{"formula": "amorphous Zr2Al2O7", "case": "one triplet O2 molecule", "xc": "r²SCAN on r²SCAN+rVV10 geometries", "remark": "not checked against measurements; a learned potential made the glass; the search can miss sites where the gas takes an electron or reacts; for the intact gas, which may also react with the glass; may be too low, as a cell with no path isn't counted; in some cells the gas is partly an ion, which semilocal DFT favours, or some of the gas's spin passes to the glass, or a lower path may be missing", "activation energy for permeation, from the gas phase to the top of the easiest path through the glass (median of 3 cells) [eV]": 4.69, "median percolation barrier for diffusion through 3 glass cells, each measured from its deepest site [eV]": 3.46}
{"formula": "Ga2O3 (amorphous)", "case": "one Ar atom, at the bottleneck of one simulation cell, centered 2.05 Å from the nearest atom of the unperturbed glass, shortest guest–host contact Ar···Ga 2.48 Å", "xc": "r²SCAN on r²SCAN+rVV10 geometries", "remark": "not checked against measurements; a learned potential made the glass; bonds of the glass change; one of the path's saddles is unconfirmed, so the barrier may be too low; a lower path may be missing", "permeation energy barrier ΔE_perm (top of the easiest pathway through the glass, with the free gas as zero) [eV]": 4.33, "diffusion activation energy ED (maximum along the most favourable pathway through the glass, measured from the most stable site) [eV]": 3.28}
{"formula": "SnO2 (amorphous)", "case": "one Ar atom, at one cell's bottleneck, in a ring of 5 Sn and 5 O atoms, centred 1.1 Å from the nearest atom of the undisturbed glass, closest contact Ar to O 2.54 Å", "xc": "r²SCAN on r²SCAN+rVV10 geometries", "remark": "not checked against measurements; a learned potential made the glass; bonds of the glass change; a lower path may be missing", "permeation energy barrier ΔE_perm (top of the easiest pathway through the glass, with the free gas as zero) [eV]": 5.33, "diffusion activation energy ED (maximum along the most favourable pathway through the glass, measured from the most stable site) [eV]": 3.15}
{"formula": "Y2Si2O7 (amorphous)", "case": "one N2 molecule, at one cell's bottleneck, in a ring of 2 Y, 3 Si and 5 O atoms, centred 1.1 Å from the nearest atom of the undisturbed glass, closest contact N to O 2.23 Å", "xc": "r²SCAN on r²SCAN+rVV10 geometries", "remark": "not checked against measurements; a learned potential made the glass; bonds of the glass change; a lower path may be missing", "permeation energy barrier ΔE_perm (top of the easiest pathway through the glass, with the free gas as zero) [eV]": 3.76, "diffusion activation energy ED (maximum along the most favourable pathway through the glass, measured from the most stable site) [eV]": 2.93}
{"formula": "amorphous SiOₓ with x = 1.75 (modelled as Si40O70)", "case": "one NH3 molecule, at one cell's bottleneck, in a ring of 7 Si and 7 O atoms, centred 1.78 Å from the nearest atom of the undisturbed glass, closest contact N to Si 1.93 Å", "xc": "rev-vdW-DF2 on r²SCAN+rVV10 geometries", "remark": "not checked against measurements; the glass is a bond-switching model", "permeation energy barrier ΔE_perm (top of the easiest pathway through the glass, with the free gas as zero) [eV]": 0.54, "diffusion activation energy ED (maximum along the most favourable pathway through the glass, measured from the most stable site) [eV]": 1.16}
{"formula": "amorphous SiBCN with 8 at.% H (Si28B24N54C8H10 model)", "case": "one Xe atom", "xc": "r²SCAN+rVV10", "remark": "not checked against measurements; the glass is a bond-switching model; in some cells what the saddle joins is unconfirmed, or a structure isn't fully relaxed, or the barrier is only a lower bound for its path, or one of the path's saddles is unconfirmed, so the barrier may be too low", "activation energy for permeation, from the gas phase to the top of the easiest path through the glass (median of 5 cells) [eV]": 3.33, "E_perm incl. ZPE (top of easiest path through the glass vs. free gas, median of 5 cells) [eV]": 3.35}
{"formula": "InGaZnO4 (amorphous)", "case": "one Kr atom, at the bottleneck of one simulation cell, centered 1.64 Å from the nearest atom of the unperturbed glass, shortest guest–host contact Kr···Zn 2.60 Å", "xc": "r²SCAN on r²SCAN+rVV10 geometries", "remark": "not checked against measurements; a learned potential made the glass; bonds of the glass change; the gas only turns or shifts at the saddle; one of the path's saddles is unconfirmed, so the barrier may be too low; a lower path may be missing", "permeation energy barrier ΔE_perm (top of the easiest pathway through the glass, with the free gas as zero) [eV]": 5.33, "diffusion activation energy ED (maximum along the most favourable pathway through the glass, measured from the most stable site) [eV]": 3.89}
{"formula": "Al2SiO5 (amorphous)", "case": "one Ne atom, at one cell's bottleneck, in a ring of 3 Al, 3 Si and 6 O atoms, centred 1.69 Å from the nearest atom of the undisturbed glass, closest contact Ne to O 2.36 Å", "xc": "r²SCAN on r²SCAN+rVV10 geometries", "remark": "not checked against measurements; a learned potential made the glass", "permeation energy barrier ΔE_perm (top of the easiest pathway through the glass, with the free gas as zero) [eV]": 1.25, "diffusion activation energy ED (maximum along the most favourable pathway through the glass, measured from the most stable site) [eV]": 1.19}
{"formula": "Hf2Si2O5N2 (amorphous)", "case": "one triplet O2 molecule, at one cell's bottleneck, in a ring of 2 Hf, 4 Si, 2 N and 4 O atoms, centred 1.84 Å from the nearest atom of the undisturbed glass, closest contact O to O 2.32 Å", "xc": "rev-vdW-DF2 on r²SCAN+rVV10 geometries", "remark": "not checked against measurements; a learned potential made the glass; the search can miss sites where the gas takes an electron or reacts; for the intact gas, which may also react with the glass", "permeation energy barrier ΔE_perm (top of the easiest pathway through the glass, with the free gas as zero) [eV]": 2.41}
{"formula": "amorphous Y2O3", "case": "one H2 molecule, at one cell's bottleneck, in a ring of 4 Y and 4 O atoms, centred 1.95 Å from the nearest atom of the undisturbed glass, closest contact H to O 1.77 Å", "xc": "r²SCAN on r²SCAN+rVV10 geometries", "remark": "not checked against measurements; a learned potential made the glass; for the intact gas, which may also react with the glass", "permeation energy barrier ΔE_perm (top of the easiest pathway through the glass, with the free gas as zero) [eV]": 0.77, "diffusion activation energy ED (maximum along the most favourable pathway through the glass, measured from the most stable site) [eV]": 0.65}
{"formula": "borophosphosilicate glass with three B and two P to 14 Si (modelled as Si28B6P4O75)", "case": "one HF molecule, at one cell's bottleneck, in a ring of 7 Si, 1 B, 3 P and 11 O atoms, centred 2.33 Å from the nearest atom of the undisturbed glass, closest contact H to O 1.65 Å", "xc": "rev-vdW-DF2 on r²SCAN+rVV10 geometries", "remark": "not checked against measurements; the glass is a bond-switching model; for the intact gas, which may also react with the glass", "permeation energy barrier ΔE_perm (top of the easiest pathway through the glass, with the free gas as zero) [eV]": -0.05, "diffusion activation energy ED (maximum along the most favourable pathway through the glass, measured from the most stable site) [eV]": 0.73}
{"formula": "amorphous SiO2 with one OH group to six Si (modelled as Si36O75H6)", "case": "one NO molecule, at one cell's bottleneck, centred 1.18 Å from the nearest atom of the undisturbed glass, closest contact O to H 2.03 Å", "xc": "rev-vdW-DF2 on r²SCAN+rVV10 geometries", "remark": "not checked against measurements; the glass is a bond-switching model; the search can miss sites where the gas takes an electron or reacts; what the saddle joins is unconfirmed; the top is approximate, as no saddle converged", "permeation energy barrier ΔE_perm (top of the easiest pathway through the glass, with the free gas as zero) [eV]": 0.52, "diffusion activation energy ED (maximum along the most favourable pathway through the glass, measured from the most stable site) [eV]": 0.80}
{"formula": "Na2Si2O5 (amorphous)", "case": "one H2O molecule, at one cell's bottleneck, in a ring of 4 Na, 2 Si and 6 O atoms, centred 1.94 Å from the nearest atom of the undisturbed glass, closest contact H to O 1.48 Å", "xc": "r²SCAN+rVV10", "remark": "not checked against measurements; a learned potential made the glass; bonds of the glass change; for the intact gas, which may also react with the glass; one of the path's saddles is unconfirmed, so the barrier may be too low; a lower path may be missing", "permeation energy barrier ΔE_perm (top of the easiest pathway through the glass, with the free gas as zero) [eV]": 0.17, "diffusion activation energy ED (maximum along the most favourable pathway through the glass, measured from the most stable site) [eV]": 1.33, "change in the permeation barrier due to zero-point motion [eV]": 0.11}
{"formula": "GeSe (amorphous)", "case": "one N2 molecule, at one cell's bottleneck, in a ring of 8 Ge and 7 Se atoms, centred 2.31 Å from the nearest atom of the undisturbed glass, closest contact N to Ge 2.74 Å", "xc": "rev-vdW-DF2 on r²SCAN+rVV10 geometries", "remark": "not checked against measurements; a learned potential made the glass; bonds of the glass change; a lower path may be missing", "permeation energy barrier ΔE_perm (top of the easiest pathway through the glass, with the free gas as zero) [eV]": 1.97, "diffusion activation energy ED (maximum along the most favourable pathway through the glass, measured from the most stable site) [eV]": 1.42}
{"formula": "Nb2O5 (amorphous)", "case": "one H2O molecule, at the bottleneck of one simulation cell, centered 1.93 Å from the nearest atom of the unperturbed glass, shortest guest–host contact H···O 1.69 Å", "xc": "PBE0-D3(BJ) on r²SCAN+rVV10 geometries", "remark": "not checked against measurements; a learned potential made the glass; for the intact gas, which may also react with the glass", "permeation energy barrier ΔE_perm (top of the easiest pathway through the glass, with the free gas as zero) [eV]": 0.23, "diffusion activation energy ED (maximum along the most favourable pathway through the glass, measured from the most stable site) [eV]": 1.49}
{"formula": "Ta2O5 (amorphous)", "case": "one Ne atom, at one cell's bottleneck, in a ring of 5 Ta and 5 O atoms, centred 1.72 Å from the nearest atom of the undisturbed glass, closest contact Ne to O 2.23 Å", "xc": "r²SCAN on r²SCAN+rVV10 geometries", "remark": "not checked against measurements; a learned potential made the glass; the top is approximate, as no saddle converged", "permeation energy barrier ΔE_perm (top of the easiest pathway through the glass, with the free gas as zero) [eV]": 1.48, "diffusion activation energy ED (maximum along the most favourable pathway through the glass, measured from the most stable site) [eV]": 1.46}